Simulation summary

| Crystal | Symmetry | Theory | Result |
|---|---|---|---|
| RbEuBeF6 | P21/m | r2SCAN meta-GGA | nearest-neighbour Be–F distance 1.54 Å; nearest-neighbour Eu–F distance 2.30 Å; nearest-neighbour Rb–F distance 2.85 Å |
| ordered ZrPdCuIn₀.₅Ga₀.₅ | P4̄m2, #115 | r2SCAN meta-GGA | nearest-neighbour Pd–Ga distance 2.72 Å; nearest-neighbour Zr–Pd distance 2.72 Å; nearest-neighbour Zr–Cu distance 2.73 Å; nearest-neighbour Cu–In distance 2.82 Å |
| Li₃Mg₂SbS₆ | C2/m, #12 | r2SCAN meta-GGA | nearest-neighbour Sb–S distance 2.50 Å; nearest-neighbour Li–S distance 2.54 Å; nearest-neighbour Mg–S distance 2.60 Å |
| InTi₃Se₆ | P3̄m1, #164 | r²SCAN+rVV10 | nearest-neighbour Ti–Se distance 2.54 Å; nearest-neighbour In–Se distance 3.38 Å |
| C₆H₂PO₂F₅ | P2₁, #4 | r²SCAN+rVV10 | nearest-neighbour H–O distance 1.03 Å; nearest-neighbour C–F distance 1.33 Å; NN C–C separation 1.38 Å; nearest-neighbour H–P distance 1.40 Å |
| Sc₆Zn₅Si | Cmmm, #65 | r2SCAN meta-GGA | nearest-neighbour Sc–Zn distance 2.79 Å; nearest-neighbour Sc–Si distance 2.85 Å |
| SbAs3 | Pmmn | r2SCAN meta-GGA | NN As–As separation 2.48 Å; nearest-neighbour Sb–As distance 2.67 Å |
| Ba₃Zn₂Ga₉ | Immm, #71 | r2SCAN meta-GGA | nearest-neighbour Zn–Ga distance 2.65 Å; NN Ga–Ga separation 2.69 Å; nearest-neighbour Ba–Ga distance 3.29 Å |
| BaNi₂Ga₅ | Immm, #71 | r2SCAN meta-GGA | nearest-neighbour Ni–Ga distance 2.28 Å; nearest-neighbour Ba–Ga distance 3.44 Å |
| YbAl2S4 | Cccm | r2SCAN meta-GGA | nearest-neighbour Al–S distance 2.24 Å; nearest-neighbour Yb–S distance 2.99 Å |
| C30H30N2O16Tm2 | P-1 | r²SCAN+rVV10 | nearest-neighbour H–O distance 0.98 Å; nearest-neighbour H–C distance 1.08 Å; nearest-neighbour C–O distance 1.25 Å; nearest-neighbour N–C distance 1.32 Å; NN C–C separation 1.38 Å; nearest-neighbour Tm–O distance 2.27 Å |
| Tl₃Y₃NpS₈ | R3̄m, #166 | r²SCAN+rVV10 | nearest-neighbour Np–S distance 2.70 Å; nearest-neighbour Y–S distance 2.74 Å; nearest-neighbour Tl–S distance 3.22 Å |
| C₁₇H₁₀Br₂F₂N₆ | P2₁/m, #11 | r²SCAN+rVV10 | nearest-neighbour C–H distance 1.08 Å; NN N–N separation 1.29 Å; nearest-neighbour C–F distance 1.33 Å; nearest-neighbour C–N distance 1.36 Å; NN C–C separation 1.38 Å; nearest-neighbour C–Br distance 1.90 Å |
| As₄Te₃ | R3̄m, #166 | r²SCAN+rVV10 | NN As–As separation 2.60 Å; nearest-neighbour As–Te distance 2.80 Å |
| ScFe2Ge2 | I4/mmm | r2SCAN meta-GGA | NN Ge–Ge separation 2.40 Å; nearest-neighbour Fe–Ge distance 2.43 Å; nearest-neighbour Sc–Ge distance 2.92 Å |
| BaZn(CO3)2 | R-3 | r2SCAN meta-GGA | nearest-neighbour C–O distance 1.29 Å; nearest-neighbour Zn–O distance 2.08 Å; nearest-neighbour Ba–O distance 2.75 Å |
| MgRhIn₂ | Cmcm, #63 | r2SCAN meta-GGA | nearest-neighbour Rh–In distance 2.71 Å; nearest-neighbour Mg–Rh distance 2.82 Å |
| Ag₃ZnAl₆ | P3̄m1, #164 | r2SCAN meta-GGA | nearest-neighbour Zn–Al distance 2.74 Å; nearest-neighbour Ag–Al distance 2.78 Å |
| PtAuTeO₆ | C2/c, #15 | r2SCAN meta-GGA | nearest-neighbour Te–O distance 1.92 Å; nearest-neighbour Pt–O distance 1.99 Å; nearest-neighbour Au–O distance 2.17 Å |
| Hf2Pd9Pt | P4/mmm | r2SCAN meta-GGA | nearest-neighbour Hf–Pd distance 2.74 Å; NN Pd–Pd separation 2.79 Å; nearest-neighbour Pd–Pt distance 2.80 Å |
| K₂PbTeO₆ | R3, #146 | r2SCAN meta-GGA | nearest-neighbour Te–O distance 1.94 Å; nearest-neighbour Pb–O distance 2.17 Å; nearest-neighbour K–O distance 2.60 Å |
| Y₂Ni₃RhSi₄ | P4̄m2, #115 | r2SCAN meta-GGA | nearest-neighbour Ni–Si distance 2.30 Å; nearest-neighbour Rh–Si distance 2.38 Å; nearest-neighbour Y–Ni distance 3.00 Å |
| La2CoScO6 | Fm-3m | r²SCAN+U | nearest-neighbour Co–O distance 1.88 Å; nearest-neighbour Sc–O distance 2.02 Å; nearest-neighbour La–O distance 2.76 Å |
| Sr₅C₄S | Cm, #8 | r2SCAN meta-GGA | NN C–C separation 1.27 Å; nearest-neighbour Sr–C distance 2.65 Å; nearest-neighbour Sr–S distance 2.88 Å |
| C12H18O4 | P-1 | r²SCAN+rVV10 | nearest-neighbour H–O distance 1.01 Å; nearest-neighbour C–H distance 1.09 Å; nearest-neighbour C–O distance 1.21 Å |
| Y₄Mg₃Cu | P4/mmm, #123 | r2SCAN meta-GGA | nearest-neighbour Y–Cu distance 3.05 Å; nearest-neighbour Y–Mg distance 3.27 Å |
| CrCo₃Ni | P1̄, #2 | r2SCAN meta-GGA | NN Co–Co separation 2.44 Å; nearest-neighbour Co–Ni distance 2.44 Å; nearest-neighbour Cr–Co distance 2.46 Å |
| LiCrP₂Se₆ | C2, #5 | r²SCAN+rVV10 | NN P–P separation 2.19 Å; nearest-neighbour P–Se distance 2.20 Å; nearest-neighbour Cr–Se distance 2.56 Å; nearest-neighbour Li–Se distance 2.73 Å |
| ScNi5 | F-43m | r2SCAN meta-GGA | NN Ni–Ni separation 2.32 Å; nearest-neighbour Sc–Ni distance 2.75 Å |
| Tl₂Ra₂Ca₃Cu₄O₁₂ | I4/mmm, #139 | r²SCAN+U | nearest-neighbour Cu–O distance 1.93 Å; nearest-neighbour Tl–O distance 1.98 Å; nearest-neighbour Ca–O distance 2.47 Å; nearest-neighbour Ra–O distance 2.80 Å |
| SrAuP | P6₃/mmc, #194 | r2SCAN meta-GGA | nearest-neighbour Au–P distance 2.51 Å; nearest-neighbour Sr–Au distance 3.29 Å |
| FrCdSbTe3 | P21/m | r²SCAN+rVV10 | nearest-neighbour Cd–Te distance 2.83 Å; nearest-neighbour Sb–Te distance 2.85 Å; nearest-neighbour Fr–Te distance 3.89 Å |